{"formula": "ZnIn₂S₄", "sg": "No. 227", "case": "In_Zn×, 28-atom cell, chemical potentials of the pure elements", "xc": "SevenNet-0+D3(BJ) (machine-learned potential)", "E_f [eV]": 0.54}
{"formula": "Cd₃HgSe₂Te₂", "sg": "No. 156", "case": "V_Te× (next to 1 Cd and 3 Hg), 32-atom cell, chemical potentials of the pure elements", "xc": "DFT-PBEsol", "E_f [eV]": 1.84}
{"formula": "MgCu₂SnTe₄", "sg": "No. 82", "case": "V_Cu× (site 2 of 2), 32-atom cell, chemical potentials of the pure elements", "xc": "RPBE", "remark": "doubtful: it includes the strain energy of another functional's geometry", "E_f [eV]": 0.37}
{"formula": "HfZrMo₂Si₂", "sg": "No. 26", "case": "V_Hf×, 24-atom cell, chemical potentials of the pure elements", "xc": "DFT-r2SCAN", "E_f [eV]": 4.15}
{"formula": "HfSSe", "case": "neutral Se vacancy in a sheet, 36-atom cell, from the pure elements", "xc": "PW91", "remark": "doubtful: it includes the strain energy of another functional's geometry", "E_f [eV]": 2.92}
{"formula": "ScInN₂", "sg": "No. 156", "case": "V_In×, -2% biaxial (0001) strain, 36-atom supercell, elemental reference states", "xc": "DFT-r2SCAN", "remark": "doubtful: it includes the strain energy of another functional's geometry", "E_f [eV]": 6.67}
{"formula": "Mg₂SnSiN₄", "sg": "No. 82", "case": "Mgᵢ×, 32-atom cell, chemical potentials of the pure elements", "xc": "WC", "remark": "doubtful: it includes the strain energy of another functional's geometry", "E_f [eV]": 4.68}
{"formula": "CdMnSe₂", "sg": "No. 12", "case": "Cd_Mn×, 32-atom cell, chemical potentials of the pure elements", "xc": "PET-OMat-S (machine-learned potential)", "E_f [eV]": 0.01}
{"formula": "Cd₅Zn₂SSe₆", "sg": "No. 160", "case": "Cd_Zn× (site 2 of 2), 42-atom cell, chemical potentials of the pure elements", "xc": "DFT-PBEsol", "E_f [eV]": 0.05}
{"formula": "In₃GaN₄", "sg": "No. 215", "case": "V_In×, 32-atom cell, chemical potentials of the pure elements", "xc": "DFT-PBEsol", "E_f [eV]": 6.21}
{"formula": "Ca₃SiO", "sg": "No. 74", "case": "V_Ca× (11-fold site), 30-atom cell, chemical potentials of the pure elements", "xc": "DFT-PBE", "remark": "doubtful: it includes the strain energy of another functional's geometry", "E_f [eV]": 1.93}
{"formula": "Hf₂W₂C₃", "sg": "No. 166", "case": "C_Hf×, 28-atom cell, chemical potentials of the pure elements", "xc": "DFT-r2SCAN", "remark": "doubtful: it includes the strain energy of another functional's geometry", "E_f [eV]": 1.54}
{"formula": "GaAl3O6", "sg": "R3", "case": "neutral Ga vacancy, 40-atom cell, from the pure elements", "xc": "PBE+D3", "remark": "doubtful: it includes the strain energy of another functional's geometry", "E_f [eV]": 8.60}
{"formula": "Nb4C2PS", "sg": "P-6m2", "case": "neutral S vacancy, under +2.4% of biaxial strain in the (0001) plane, 32-atom cell, from the pure elements", "xc": "DFT-PBEsol", "remark": "doubtful: it includes the strain energy of another functional's geometry", "E_f [eV]": 2.89}
{"formula": "WVS₂Se₂", "sg": "No. 156", "case": "Vac_Se× (next to 3 W), 24-atom cell, chemical potentials of the pure elements", "xc": "DFT-PBE", "remark": "doubtful: it includes the strain energy of another functional's geometry", "E_f [eV]": 2.41}
{"formula": "TaMoS₄", "sg": "No. 187", "case": "V_Ta×, 24-atom cell, chemical potentials of the pure elements", "xc": "MACE-MPA-0 (machine-learned potential)", "remark": "doubtful: it includes the strain energy of another functional's geometry", "E_f [eV]": 5.47}
{"formula": "MgCd₂ZnO₄", "sg": "No. 160", "case": "V_Cd× (site 2 of 2), 32-atom cell, chemical potentials of the pure elements", "xc": "MACE-MPA-0+D3(BJ) (machine-learned potential)", "E_f [eV]": 4.17}
{"formula": "ScLiSn", "sg": "No. 216", "case": "V_Sn×, 24-atom cell, chemical potentials of the pure elements", "xc": "MS2", "remark": "doubtful: it includes the strain energy of another functional's geometry", "E_f [eV]": 3.59}
{"formula": "marcasite-type RuSb2", "sg": "Pnnm", "case": "neutral Sb vacancy, under -2.4% of biaxial strain in the (001) plane, 24-atom cell, Sb-rich", "xc": "MACE-MPA-0 (machine-learned potential)", "E_f [eV]": 3.06}
{"formula": "PdNiSi", "sg": "No. 157", "case": "Ni_Pd×, 27-atom cell, chemical potentials of the pure elements", "xc": "PW91", "remark": "doubtful: it includes the strain energy of another functional's geometry", "E_f [eV]": 0.01}
{"formula": "Si₃CGe₂", "sg": "No. 119", "case": "V_C×, 30-atom cell, chemical potentials of the pure elements", "xc": "DFT-PBEsol", "E_f [eV]": 0.17}
{"formula": "KO₃Br", "sg": "No. 160", "case": "Brᵢ×, 45-atom cell, chemical potentials of the pure elements", "xc": "DFT-PBE", "E_f [eV]": 1.62}
{"formula": "RhCoAl2", "sg": "P4/mmm", "case": "neutral Rh vacancy, 32-atom cell, from the pure elements", "xc": "PET-OMat-S (machine-learned potential)", "E_f [eV]": 2.45}
{"formula": "Sn₂S₃Se", "sg": "No. 46", "case": "Seᵢ×, 24-atom cell, chemical potentials of the pure elements", "xc": "PET-MAD-S 1.6+D3(BJ) (machine-learned potential)", "E_f [eV]": 1.82}
{"formula": "ScAl₃O₆", "sg": "No. 164", "case": "Al_Sc×, 40-atom cell, chemical potentials of the pure elements", "xc": "SCAN", "remark": "doubtful: it includes the strain energy of another functional's geometry", "E_f [eV]": 1.46}
{"formula": "SnBiSbTe4", "sg": "C2/m", "case": "neutral Bi vacancy, 42-atom cell, from the pure elements", "xc": "rev-vdW-DF2", "remark": "doubtful: it includes the strain energy of another functional's geometry", "E_f [eV]": 2.19}
{"formula": "In2SbBi", "sg": "P4mm", "case": "neutral Bi-on-In antisite, 32-atom cell, from the pure elements", "xc": "PBE+D3(BJ)", "E_f [eV]": 0.40}
{"formula": "InAlN₂", "sg": "No. 156", "case": "V_In× (site 1 of 3), 36-atom cell, chemical potentials of the pure elements", "xc": "MACE-MPA-0+D3(BJ) (machine-learned potential)", "E_f [eV]": 5.50}
{"formula": "SnGeSeTe", "sg": "No. 160", "case": "Sn_Ge×, 28-atom cell, chemical potentials of the pure elements", "xc": "revTPSS", "remark": "doubtful: it includes the strain energy of another functional's geometry", "E_f [eV]": -0.29}
{"formula": "NbW₂Mo", "sg": "No. 12", "case": "V_W×, 32-atom cell, chemical potentials of the pure elements", "xc": "PET-MAD-S 1.6 (machine-learned potential)", "E_f [eV]": 3.36}
{"formula": "AlSb", "sg": "Cmc21", "case": "neutral Al interstitial, under -1% of biaxial strain in the (10-10) plane, 32-atom cell, Sb-rich", "xc": "rSCAN", "remark": "doubtful: it includes the strain energy of another functional's geometry", "E_f [eV]": 3.10}
{"formula": "Cd7S5Se2", "sg": "R3m", "case": "neutral Cd interstitial, 42-atom cell, from the pure elements", "xc": "PET-OMat-S (machine-learned potential)", "E_f [eV]": 2.04}